r²SCAN+rVV10 gives the band of the bend of OH bonded to two Zr (the lower in wavenumber of 2 such; one mode per cell) at the reacting site before the step O-H* + O-HfCl3* → (O)2HfCl2* + HCl (earlier: HfCl4 binds at O-H and loses Cl as HCl) on hydroxylated (-111)-oriented monoclinic ZrO$_2$ surface with 4.5 × 10¹⁴ bridging OH/cm² (A$_{cell}$ = 1.3 nm²) (remark: not checked against measurements) an integrated IR absorption intensity per cell, polarised along the surface normal of 15 km/mol.
GGA-PBEsol gives the band of the rock of CH3 bonded to N (the 3rd highest in wavenumber of 3 such; 2 modes per cell) at the reacting site before the step O-Hf(C5H5)(NMe2)(OH)* + H2O → O-Hf(C5H5)(OH)2* + HNMe2 (earlier: HfCp(NMe2)3 binds at O-H and loses NMe2 as HNMe2, then H2O replaces the grafted group's NMe2 with OH, releasing HNMe2) on (101)-oriented alpha-cristobalite SiO$_2$ with 4.9 Q3 Si-OH surface sites per nm² (A$_{cell}$ = 1.6 nm²) (remark: not checked against measurements) an integrated IR absorption intensity per cell, polarised along the surface normal of 0.1 km/mol.
GGA-PBEsol gives the band of the C-C stretch of CH bonded to two C (mixed with the bend of CH bonded to two C and Co; the highest in wavenumber of 4 such; 2 modes per cell) at the reacting site after the step aniline → NHPh* + H* (aniline dissociates at a bond to H) on bare Co(0001) (0.8 nm² cell) (remark: not checked against measurements; the product may have lower forms) an integrated IR absorption intensity per cell, polarised along the surface normal of 0.9 km/mol.
r²SCAN+rVV10 gives the band of the Si-H stretch of SiH2 bonded to N and O (the higher in wavenumber of 2 such; one mode per cell) at the reacting site before the step O-SiH2(NEt2)* + H2O → O-SiH2(OH)* + HNEt2 (earlier: SiH2(NEt2)2 binds at O-H and loses NEt2 as HNEt2) on amorphous InGaZnO$_4$ surface model (OH coverage = 6.9 nm⁻²) (A$_{cell}$ = 1.2 nm²) (remark: not checked against measurements; one small patch, and a learned potential made the glass) an integrated IR absorption intensity per cell, polarised along the surface normal of 0.9 km/mol.